When a free-standing 2D crystal of CdI2-type hafnium disulfide (N = 4 layers) is calculated with HSE, the EA is 5.00 eV.
We ran PBE+D3(BJ) on cubic ordered In<sub>0.25</sub>Ga<sub>0.75</sub>Sb [P-43m] (remark: doubtful: it includes the strain energy of another functional's geometry) and found that its excess enthalpy over a mechanical mixture of F-43m InSb and F-43m GaSb is 12.96 meV/atom.
When a neutral W vacancy in TaW [Pm-3m] (32-atom cell, Ta-rich) is calculated with GGA-PBE (remark: doubtful), the formation enthalpy is 2.89 eV.
We ran r2SCAN+D3(BJ) on tetragonal AgMg<sub>2</sub> (001) [I4/mmm] (10.1 Å thick film) and found that its D(E) averaged from about 0.2 eV below to about 0.2 eV above E<sub>F</sub> is 0.296 states/eV per atom.
We ran DFT-LDA on β-molybdenum ditelluride and found that its D(E) averaged from about 0.4 eV below to about 0.4 eV above E<sub>F</sub> is 0.368 states/eV per atom.
We ran GGA-PBE on Cd substituting for Al (next to 9 Al and 2 Ru) in RuCuAl12 [Amm2] (1 in 48) (remark: doubtful: it includes the strain energy of another functional's geometry) and found that its substitution energy is 0.52 eV.
When SrCa3Pb2Ti2O12 [P-4] is calculated with GGA-PBEsol, the highest Γ-point phonon frequency of the simulation cell is 747.3 cm-1.
When a sheet of BN [Fmm2] (2 layers) is calculated with DFT-LDA, the EA is 2.07 eV. In experiments on BN (cubic, F-43m), the electron affinity is -0.3 eV.
We ran DFT-LDA on C<sub>3</sub>Nb<sub>4</sub>Si MAX phase and found that its D(E) averaged from about 0.4 eV below to about 0.4 eV above E<sub>F</sub> is 0.406 states/eV per atom.
When TiNb [I41/amd] is calculated with GGA-PBEsol, the lattice parameter a is 6.452 angstrom, the c is 6.483 angstrom, the ρ<sub>calc</sub> is 6.929 g cm⁻³, the mean NN distance is 2.798 angstrom and the shortest interatomic distance is 2.798 angstrom.
We ran GGA-PBEsol on orthorhombic CoPW (010) [Pnma] (5.6 Å thick film) and found that its D(E) averaged from about 0.2 eV below to about 0.2 eV above E<sub>F</sub> is 0.940 states/eV per atom.
When rhombohedral sodium niobate [R3c] is calculated with SevenNet-l3i5+D3(BJ) (machine-learned potential), the Voigt–Reuss–Hill shear modulus is 40.13 GPa, the E<sub>Hill</sub> is 107.3 GPa, the C11 is 191.4 GPa, the C12 is 78.80 GPa, the C13 is 68.03 GPa and the C33 is 172.9 GPa.